am-InGaZnO$_4$, In atom (neighbours O at 2.04, 2.12, 2.12, 2.14 and 2.29 Å; nearest metal Zn at 2.97 Å; 4.86 Å from the defect) at an O vacancy (charge +1; the missing O was bonded to 3 In and 1 Ga; nearest metals In at 2.1 Å, In at 2.3 Å, Ga at 2.3 Å, In at 2.5 Å and Ga at 3.4 Å) by DFT-r2SCAN (remark: not checked against measurements; a learned potential made the glass; it may ionize in a larger cell; this method's Ga and In couplings were 30 to 70% too small in two measured radicals; the isotropic part lacks core polarization; this form is never the stable one in HSE06) => a$_{iso}$(¹¹⁵In) 225 MHz, principal value of A(¹¹⁵In) with the smallest magnitude 224 MHz, ¹¹⁵In hyperfine coupling tensor principal component (intermediate in magnitude) 224 MHz, ¹¹⁵In HFCC (largest-magnitude principal component) 228 MHz